r2SCAN gives ScAlTiO₅ (space group Pnma) a heat of formation of -3.49 eV per atom.

r²SCAN+rVV10 gives NbVSe₂ (space group P6₃/mmc) a heat of formation of -0.80 eV per atom.

r2SCAN gives Cu₆ZnSn (space group Cmcm) a heat of formation of -0.02 eV per atom.

r²SCAN+rVV10 gives SnTa₂O₇ (space group Pnna) (without spin polarization) a heat of formation of -2.70 eV per atom.

r2SCAN gives Nb₅B₃ (space group Pnma) a heat of formation of -0.63 eV per atom.

r2SCAN predicts that W5N6 (space group P6322) has a heat of formation of -0.52 eV per atom.

r2SCAN gives Mg₂TaO₄ (space group Immm) a heat of formation of -2.73 eV per atom.

r2SCAN predicts that PbMgO₃ (space group R3c) has a heat of formation of -1.79 eV per atom.

r²SCAN+rVV10 gives CrSb₂ (space group Pnnm) a heat of formation of -0.09 eV per atom.

r²SCAN+rVV10 predicts that Pt₃GeSe₅ (space group Cm) has a heat of formation of -0.42 eV per atom.

r2SCAN predicts that GeSi₂N₄ (space group Cc) has a heat of formation of -0.91 eV per atom.

r²SCAN+U predicts that CuCrTiO₄ (space group P2₁) has a heat of formation of -2.28 eV per atom.

r2SCAN predicts that Tc₇SiO₂₄ (space group R3̄) has a heat of formation of -1.48 eV per atom.

r²SCAN+rVV10 predicts that Sc₂Te₂Se (space group C2/c) has a heat of formation of -1.60 eV per atom.

r2SCAN gives Cr₃GeTe₃ (space group P6₃/m) a heat of formation of -0.26 eV per atom.

r2SCAN gives Ca2Mg3CdNiS7 (space group Pc) a heat of formation of -1.47 eV per atom.

r2SCAN predicts that GeRu₂O₆ (space group P4̄2₁m) has a heat of formation of -1.40 eV per atom.

r²SCAN+rVV10 gives ZnAl₂SnO₅ (space group P3̄) a heat of formation of -2.52 eV per atom.

r²SCAN+rVV10 gives ScSn₂Bi₃ (space group R3m) a heat of formation of -0.11 eV per atom.

r²SCAN+rVV10 predicts that CoGaSn₂Sb₃ (space group R3̄m) has a heat of formation of 0.07 eV per atom.

r²SCAN+U predicts that FeMoF₆ (space group P3̄m1) has a heat of formation of -2.69 eV per atom.

r²SCAN+rVV10 gives CuAg2P (space group P1) a heat of formation of -0.01 eV per atom.

r2SCAN predicts that Tm₂S₃ (space group P6₃/mcm) has a heat of formation of -2.29 eV per atom.

r²SCAN+U gives La₂MgNiO₅ (space group P2₁/m) a heat of formation of -2.97 eV per atom.